Simulation summary

According to DFT-r2SCAN, spinel MgFe₂O₄(100) surface (remark: may be polar) has a surface formation energy of 1.24 J/m².

According to HSE06 with spin-orbit coupling where it matters, at 300 K, Ti₃SnO₈ (P2) has a m*_DOS,e (HSE06) of 1.64 m0.

According to DFT-r2SCAN, RuIr₅(131) surface (Cmmm) has a H₂O adsorption energy using the regularized-restored SCAN (r²SCAN) functional of -0.68 eV, a NH₃ adsorption energy using the regularized-restored SCAN (r²SCAN) functional of -1.26 eV and a ΔEad(H₂O) − ΔEad(NH₃) from DFT with r²SCAN of 0.581 eV.

According to DFT-r2SCAN, MnCo₅Ga₂ (I4/mmm) has an equilibrium crystal shape (ECS) elongation of 1.034, an equilibrium morphology flatness of 1, a Wulff-averaged surface energy of 2.04 J/m², an energy of formation of a 5 nm nanocrystal of 0.045 eV/atom and a degree of sphericity of the equilibrium crystal habit of 0.95.

At the DFT-r2SCAN level, the (001) surface of Ni2TiO4 (P4122) (remark: may be polar) shows a surface formation energy of 1.15 J/m².

At the DFT-HSE06 level, Y₃BiS₆ (P2₁/m) shows a theoretical E_gap of 2.04 eV.

According to DFT-r2SCAN, Ti₃SnO₇ (P2₁) has a V/N of 12.1 Å3/atom.

At the r2SCAN+U level, PbNi₇Al₁₆O₃₂ (Cm) shows a maximum local magnetic moment of 1.68 Bohr magnetons, a spontaneous magnetization of 0.04 T and an energy by which FM order is favored over the best competing order of -2 meV per magnetic atom.